Simulation summary

Calculations on a complex of Sn substituting for Zn and a Zn-site vacancy in zincite (zinc(II) oxide) (charge +1, spin 1/2, about C1 symmetry, nucleus: Zn with 4 O at 1.93 to 2.01 Å, 2.01 Å from the atom with the most spin) with HSE06 yield a quadrupole coupling eQVzz/h of ⁶⁷Zn of 17.3 MHz, a field-gradient asymmetry η of 0.19, a net spin on the atom (in its Voronoi cell) of 0.007 electrons, a net s spin on the atom (in its PAW sphere) of -0.004 electrons, a net p spin on the atom (in its PAW sphere) of -0.006 electrons and a net d spin on the atom (in its PAW sphere) of 0.018 electrons.

Calculations on Li substituting for Zn in IGZO (space group P2/m) (Ga and Zn ordered in rows, charge +1, spin 1, about C1 symmetry, nucleus: Zn with 4 O at 1.94 to 1.98 Å, 2.54 Å from the atom with the most spin) with r2SCAN on HSE06 geometries yield a quadrupole coupling eQVzz/h of ⁶⁷Zn of -6.62 MHz and a net spin on the atom (in its Voronoi cell) of 0.022 electrons.